DFT results

KCsSb2S4 (#5), temperature: 600, bands: hse06, doping: 21 by Boltzmann transport at a constant relaxation time (r2SCAN's bands fitted to HSE06's, with spin-orbit coupling) → Seebeck coefficient with 10²¹ electrons per cm³ at 600 K from the bands alone -123 μV/K, conductivity mass with 10²¹ electrons per cm³ at 600 K 0.98 mₑ, complexity factor with 10²¹ electrons per cm³ at 600 K 3.7, peak power factor with electrons at 600 K for 10 fs 43.7 μW/(cm K²), peak power factor with electrons at 600 K for 10 fs along the best axis 64.4 μW/(cm K²), ratio of the best axis's peak power factor with electrons at 600 K to the worst axis's at that doping 14.4
Pt3NiP8 (#148), temperature: 600, bands: hse06, doping: 21 by Boltzmann transport at a constant relaxation time (r2SCAN's bands fitted to HSE06's, with spin-orbit coupling) → Seebeck coefficient with 10²¹ electrons per cm³ at 600 K from the bands alone -78 μV/K, conductivity mass with 10²¹ electrons per cm³ at 600 K 0.65 mₑ, complexity factor with 10²¹ electrons per cm³ at 600 K 3.0, peak power factor with electrons at 600 K for 10 fs 12.6 μW/(cm K²), peak power factor with electrons at 600 K for 10 fs along the best axis 18.0 μW/(cm K²), ratio of the best axis's peak power factor with electrons at 600 K to the worst axis's at that doping 1.8
NaCu3O2 (Ibam), temperature: 600, bands: hse06, doping: 21 by Boltzmann transport at a constant relaxation time (r2SCAN's bands fitted to HSE06's, with spin-orbit coupling) → Seebeck coefficient with 10²¹ electrons per cm³ at 600 K from the bands alone -79 μV/K, conductivity mass with 10²¹ electrons per cm³ at 600 K 1.09 mₑ, complexity factor with 10²¹ electrons per cm³ at 600 K 1.4, peak power factor with electrons at 600 K for 10 fs 16.9 μW/(cm K²), peak power factor with electrons at 600 K for 10 fs along the best axis 23.4 μW/(cm K²), ratio of the best axis's peak power factor with electrons at 600 K to the worst axis's at that doping 2.0
delafossite CuScO2 (R-3m), temperature: 600, bands: hse06, doping: 21 by Boltzmann transport at a constant relaxation time (r2SCAN's bands fitted to HSE06's, with spin-orbit coupling) → Seebeck coefficient with 10²¹ electrons per cm³ at 600 K from the bands alone -118 μV/K, conductivity mass with 10²¹ electrons per cm³ at 600 K 0.83 mₑ, complexity factor with 10²¹ electrons per cm³ at 600 K 4.3, peak power factor with electrons at 600 K for 10 fs 47.1 μW/(cm K²), peak power factor with electrons at 600 K for 10 fs along the best axis 49.4 μW/(cm K²), ratio of the best axis's peak power factor with electrons at 600 K to the worst axis's at that doping 1.1
As2S3 (#144), temperature: 600, bands: hse06, doping: 21 by Boltzmann transport at a constant relaxation time (r2SCAN's bands fitted to HSE06's, with spin-orbit coupling) → Seebeck coefficient with 10²¹ electrons per cm³ at 600 K from the bands alone -95 μV/K, conductivity mass with 10²¹ electrons per cm³ at 600 K 1.08 mₑ, complexity factor with 10²¹ electrons per cm³ at 600 K 2.0, peak power factor with electrons at 600 K for 10 fs 27.0 μW/(cm K²), peak power factor with electrons at 600 K for 10 fs along the best axis 36.9 μW/(cm K²), ratio of the best axis's peak power factor with electrons at 600 K to the worst axis's at that doping 1.7
full-Heusler TiFe2Si, temperature: 600, doping: 21 by a constant relaxation time in r2SCAN with spin-orbit coupling → Seebeck coefficient with 10²¹ electrons per cm³ at 600 K from the bands alone -246 μV/K, Seebeck coefficient with 10²¹ holes per cm³ at 600 K from the bands alone 113 μV/K
KSn2SbSe6 (P-31m), temperature: 600, bands: hse06, doping: 21 by Boltzmann transport at a constant relaxation time (r2SCAN's bands fitted to HSE06's, with spin-orbit coupling) → Seebeck coefficient with 10²¹ electrons per cm³ at 600 K from the bands alone -98 μV/K, conductivity mass with 10²¹ electrons per cm³ at 600 K 0.65 mₑ, complexity factor with 10²¹ electrons per cm³ at 600 K 4.5, peak power factor with electrons at 600 K for 10 fs 51.7 μW/(cm K²), peak power factor with electrons at 600 K for 10 fs along the best axis 76.9 μW/(cm K²), ratio of the best axis's peak power factor with electrons at 600 K to the worst axis's at that doping 54.3
PbSr2BaTe4 (#47), temperature: 600, bands: hse06, doping: 21 by Boltzmann transport at a constant relaxation time (r2SCAN's bands fitted to HSE06's, with spin-orbit coupling) → Seebeck coefficient with 10²¹ electrons per cm³ at 600 K from the bands alone -32 μV/K, conductivity mass with 10²¹ electrons per cm³ at 600 K 0.35 mₑ, complexity factor with 10²¹ electrons per cm³ at 600 K 1.9, peak power factor with electrons at 600 K for 10 fs 51.2 μW/(cm K²), peak power factor with electrons at 600 K for 10 fs along the best axis 149.0 μW/(cm K²), ratio of the best axis's peak power factor with electrons at 600 K to the worst axis's at that doping 103.9